Formula	Space group	Method	Remark	ΔEf [eV per atom]
S3 Sb4 Se1 Te2	#160	r2SCAN+D3(BJ)	-	-0.22
In1 Ni1 Pd1 Sc1	#216	BLYP	-	-0.56
Ca1 S2 Se2 Zn3	#160	PBEsol	-	-0.92
Ge4 Mo1 Ti1	#12	WC	doubtful: it includes the strain energy of another functional's geometry	-0.32
K2 Li1 Na1 Te4 Zn2	#21	PET-OMAD-S (machine-learned potential)	-	-0.76
IrCuZnGa	I-4m2	LDA	-	-0.24
In2 Nb2 Ni1 Pd1 Zn2	#115	BEEF-vdW	-	0.02
Cu1 Li2 S3 Se1 V1	#8	PBEsol	-	-0.91